- bare monoclinic ZrO2(-111), reacted SiBr4 (split into Br3Si (on O and Zr) and Br (on Zr)), coverage 0.75 per nm²: r²SCAN on r²SCAN+rVV10 geometries (remark: other products may be lower) ΔE_vac relative to the adsorbate-free surface 0.10 eV
- interstitial Ba in amorphous Si₂N₂O, charge 0, mean over cells' lowest sites: r2SCAN (remark: not checked against measurements; a learned potential made the glass; the guest binds to a flaw of the glass in some cells) solution energy with bulk barium as the reference state -2.02 eV, formation energy with μ_Ba set to the energy of an isolated Ba atom -4.04 eV